Computed values

W(100) with subsurface interstitial F, F areal density 1.2 nm⁻², energetically preferred site between 2.15 and 4.3 Å deep by rev-vdW-DF2 -> maximum displacement of the host atoms 0.35 Å, host deformation energy 2.60 eV
cubic SrTiO3 (Pm-3m), interstitial Ar by r2SCAN with HSE06 band edges (remark: the carriers may be the host's own; a lower state may be missing) -> most positive stable charge state 2 e
α-cristobalite SiO2(101) slab bearing 4.9 single silanols (≡Si-OH) per square nanometer of surface, band of the O-H stretch of hydrogen-bonded OH bonded to Hf and Si (one mode per cell) at the reacting site after the step O-H* + HfI4 → O-HfI3* + HI, 1.6 nm² per periodic cell by r2SCAN+rVV10 (remark: not checked against measurements; the product may have lower forms) -> IR band intensity per simulation cell (electric field along the surface normal) 0.6 km/mol
the aqueous cleavage of the In-O bond of In(OH)2(H2O)-OIn(OH)2(H2O) (a cluster model of In2O3) by H2PO4⁻, 3 further explicit waters, etchant at 1 mol/L, an alternative to the lowest path found, a path on which the metal first binds the new group by LC-ωPBE-D3(BJ)/SMD//B3LYP-D4 (remark: this method missed its lab check; the metal has fewer neighbors than in many solids, so may react far more easily than its film; the metal may hold too few waters; ωB97M-V's barriers on metals are below measured ones; forms with a further bridge, which can be much lower, were left out) -> Gibbs free energy barrier at 25 °C (largest rise from the reactants or any preceding minimum) 53.8 kJ mol⁻¹
the reaction HCOOH* → COOH* + H* on Ir(211) precovered with 9.1 CO per nm², 1.09 nm² cell by rev-vdW-DF2 (remark: this method missed its lab check on clean surfaces' barriers; any barrier to entering the layer is left out) -> saddle-point energy with respect to the gaseous reactant 0.13 eV
MgO (Fm-3m), N on O's site next to a vacancy of Mg, charge 0, spin 1/2, about Cs symmetry, nucleus: N with 1 O at 1.42 Å and 3 Mg at 2.10 to 2.21 Å, part of the defect and with the most spin by HSE06 (remark: this charge is never the stable one) -> spin-up minus spin-down p occupation in the atom's PAW sphere 0.458 electrons
gaseous InCl2(PH3), name: dichloro(phosphine)indium by binary-encounter-Bethe (BEB) theory on G0W0 levels//ωB97X-D3(BJ) (remark: not checked against measurements) -> ionization rate constant Kiz for Maxwellian electrons at Te = 2 eV 6.2e-16 m³/s, ionization rate constant Kiz for Maxwellian electrons at Te = 3 eV 4.6e-15 m³/s, ionization rate constant Kiz for Maxwellian electrons at Te = 5 eV 2.7e-14 m³/s, ionization rate constant Kiz for Maxwellian electrons at Te = 10 eV 1.3e-13 m³/s
a shorted capacitor of polar (Pca21) Hf0.5Zr0.5O2 (111) between Pt(111) electrodes, 6 cation planes thick, ordered alloy, fcc Pt strained to fit the film, abrupt single-domain model, polarization counted from cubic fluorite, with 1/2 N added for each outermost cation at its top interface by r2SCAN+rVV10 (remark: not checked against measurements; an electrode reconstructed; such voltages were far off in lab checks, mostly with the wrong sign) -> built-in bias from the top-minus-bottom electron barrier difference at zero electric displacement 0.09 V
unmodified copper (110), ordered monolayer of the phosphonic acid C10H6F17O3P (R-PO(OH)2 → RPO3H* + ½ H2, R = 1H,1H,2H,2H-perfluorodecyl), surface density 2.79 molecules per nm², 1 in each cell by rev-vdW-DF2 (remark: this kind of calculation missed its lab check) -> coating thickness t (highest atom of the surface before coating to highest atom of the monolayer, H ignored) 12.8 Å
Si0.5Ge0.5(100) with Si–Ge dimers carrying OH on Si and H on Ge, on alternate sides of the row, etch step (*GeH)(*Si)2Si(OH) + HF(g) → (*Si)2SiF(OH) + *GeH2 (HF breaking the Si-Ge dimer bond), initial Si coordination: O at 1.66, Si at 2.35, Si at 2.37, Ge at 2.47 Å, lateral cell area 1.22 nm² by transition-state theory on ωB97M-V//r2SCAN+rVV10 (remark: r2SCAN+rVV10 missed its lab check on barriers; one random arrangement of the alloy) -> log10 of the rate in s⁻¹ at which a free site reacts over the barrier with the gas at 1 Torr, 250 °C -7.0, log10 of the rate in s⁻¹ at which a free site reacts over the barrier with the gas at 1 Torr, 600 °C -2.9, common logarithm of the elementary-step rate constant in s⁻¹ at 25 °C, referenced to the adsorbed state -14.9, common logarithm of the elementary-step rate constant in s⁻¹ at 250 °C, referenced to the adsorbed state -3.0, common logarithm of the elementary-step rate constant in s⁻¹ at 600 °C, referenced to the adsorbed state 3.4
monoclinic HfO2 (P2_1/c), Si–Ca defect pair (Si_Hf–Ca_Hf), charge -1, spin 1/2, about C1 symmetry, nucleus: Si with 5 O at 1.67 to 1.84 Å, part of the defect, 1.73 Å from the atom with the most spin by PBEsol on HSE06 geometries (remark: this charge is never the stable one) -> Voronoi atomic spin population ρ -0.002 electrons
β-Ga2O3 (C2/m), C on O's site next to Fe on Ga's site, charge +3, spin 2, on the Ga site with 6 O at a mean 2.00 Å and the O site with 3 Ga at a mean 1.87 Å, about Cs symmetry, nucleus: O with 1 C at 1.29 Å and 1 Ga at 1.96 Å, 2.71 Å from the atom with the most spin, mean of 2 alike by HSE06 -> ¹⁷O A-tensor eigenvalue of smallest magnitude -1.47 MHz, intermediate-magnitude principal value of the ¹⁷O hyperfine tensor -1.58 MHz, ¹⁷O A-tensor eigenvalue of largest magnitude -5.38 MHz, core correction A1c to the ¹⁷O Fermi-contact hyperfine coupling 0.69 MHz
V_O + 2 H near the m-HfO2(001)/a-SiO2 interface, z = 0.2 Å into m-HfO2, with z = 0 at interface 1 by HSE06 (remark: one site in one model; the passivant doesn't stay bonded at the defect; this method missed its lab check) -> one third of the trace of the 29Si hyperfine tensor A, atom with the most spin, charge state +3 -994.0 MHz
Zn and Ti co-doped wurtzite AlN (8.33% and 8.33% of cation sites, respectively), ε = 0% (biaxial), (0001) film, Al40Zn4Ti4N48 SQS supercell, collective wurtzite-to-wurtzite inversion via the layered-hexagonal geometry by LDA (remark: not checked against measurements) -> polarization switching barrier 323.9 meV per formula unit, reaction energy of polarization switching, E_final − E_initial, without dopant rearrangement 3.1 meV per formula unit, Psp (half the switching charge along c) 131.5 μC/cm2
amorphous 3:1:2 indium-gallium-zinc oxide, O atom (bonded to 2 In, 1 Ga and 1 Zn; 3.49 Å from the defect) at interstitial H (charge -1; as a hydroxyl; nearest metals Ga at 2.6 Å, In at 2.7 Å, In at 2.7 Å, Zn at 2.8 Å and Zn at 2.8 Å) by HSE06 on r2SCAN geometries (remark: such values missed their lab check; a learned potential made the glass; metals trap two of the electrons, and in HSE06 such forms are almost never as stable as charge +1; includes a lasting rearrangement of the glass) -> ¹⁷O C_Q 2.98 MHz
rutile MgF2 (P42/mnm), Ca on Mg's site by r2SCAN (remark: this charge state isn't settled) -> Ca–F nearest-neighbour bond length for charge +1 2.11 Å, Δr(Ca) from the lattice site, q = +1 0.32 Å
amorphous Ga-Zn oxide (Ga:Zn = 2:1), O atom (bonded to 2 Ga and 1 Zn at 1.82 to 1.92 Å), defect-free, quenched sample 7 by LAK on r2SCAN geometries (remark: such values missed their lab check; a learned potential made the glass) -> ¹⁷O C_Q 4.58 MHz
4H-SiC(0001) with one H per top Si atom, after an uptake of 6.1 HCl nm⁻², removal of one surface atom as SiCl3(g), 0.98 nm² slab cell by r2SCAN+rVV10 (remark: not checked against measurements; a rebuilt layer, which a real surface needn't reach; an upper bound; on the hexagonally stacked one of this polytype's two terraces) -> energy cost of removal at the easiest site found, with any ligands abstracted from the surface 3.73 eV
gaseous Cu(thd)2⁺, triplet, cation of: bis(2,2,6,6-tetramethyl-3,5-heptanedionato)copper by ωB97X-D3(BJ) (remark: a ground state's spin is unsure) -> Cu partial atomic charge (Hirshfeld) 0.67 e, least positive Hirshfeld charge on one 2,2,6,6-tetramethyl-3,5-heptanedionato ligand -0.14 e, most positive Hirshfeld charge on one 2,2,6,6-tetramethyl-3,5-heptanedionato ligand 0.47 e, Hirshfeld spin on Cu 0.68, lowest Hirshfeld spin population on one 2,2,6,6-tetramethyl-3,5-heptanedionato ligand 0.26, highest Hirshfeld spin population on one 2,2,6,6-tetramethyl-3,5-heptanedionato ligand 1.06
deposition of TiSi2(s) from TiI4(g) and 10 SiH2I2(g), releasing 8 SiHI3(g) and 6 H2(g) by CCSD(T) with measured sublimation enthalpies and rev-vdW-DF2's formation energy of the solid -> change in enthalpy on reaction, ΔH, at 298 K -0.82 eV
adsorbate-free hexagonal La2O3(0001), Cl atom (bonded to Hf, and to 2 La of the surface) of intact adsorbed HfCl4, θ = 0.83 nm⁻² by r2SCAN+rVV10 -> d_Cl-Hf 2.54 Å, shortest adsorbate–surface Cl–La distance 3.20 Å, d_max(Cl–La) to the surface 3.32 Å, vertical distance above the highest heavy atom of the adsorbate-free surface 1.9 Å
gas-phase dissociative ionization e⁻ + Pt(CO)2(NCMe) → Pt(CO)(NCMe) + CO⁺ + 2 e⁻, NCMe: acetonitrile by r2SCAN-D4//ωB97X-D3(BJ) (remark: not checked against measurements) -> thermodynamic energy threshold E_thr at 0 K 14.85 eV
reaction Ru(cyclo[CCHCHCHCH])* → Ru* + cyclo[CCHCHCHCH]* on Ru/Si-terminated CsCl-type RuSi(110) precovered with 14.4 Si per nm², slab cell with a surface area of 0.97 nm² by optB88-vdW//rev-vdW-DF2 (remark: the same calculation in rev-vdW-DF2 missed its lab check on clean surfaces' barriers; the surface itself rearranges; the layer rearranges into a higher form than its reference, and a lower one may exist; only an estimate, as no saddle converged) -> reverse barrier referenced to the products adsorbed separately 1.90 eV
H interstitial in amorphous In-Ga-Zn-O (In:Ga:Zn = 2:1:3), number of atoms: 162, sample index: 7 by r2SCAN + transition-state theory (remark: a learned potential made the glass; the activation energy is too high, to judge by measurements) -> log10 of the defect diffusion coefficient in cm²/s for charge state +1 at 100 °C -17.0, log10 of the defect diffusion coefficient in cm²/s for charge state +1 at 200 °C -13.8, log10 of the defect diffusion coefficient in cm²/s for charge state +1 at 300 °C -11.7